DFT results

Formula & Space group & Case & Method & Remark & Average volume per atom [Å³ per atom] \\
\hline
ordered SnS1.25Te0.75 & #156 & uniaxially strained by -1% along [1-100] & r²SCAN+D3(BJ) & - & 26.2 \\
In2Rh4HfSi & #123 & -1% (001) biaxial strain & DFT-r2SCAN & - & 15.5 \\
Co5Nb & #65 & antiferromagnetic order between adjacent (100) planes & DFT-PBEsol & - & 11.0 \\
AlZnRh4Sc2 & #166 & - & DFT-HSE06 & - & 14.8 \\
Sc6TeSe & Amm2 & - & PET-OMAD-S (machine-learned potential) & - & 21.6 \\
Ga2AlN3 & #36 & uniaxially strained by -3% along [001] & DFT-PBEsol & - & 10.9 \\
Na2InGaSe4 & I-4 & - & PET-OMAD-S+D3(BJ) (machine-learned potential) & doubtful: it relaxed to a cell whose proportions differ from the given one's by over 8% & 25.9 \\
Pd2BaAs2 & #12 & at 3 GPa & optPBE-vdW & - & 21.2 \\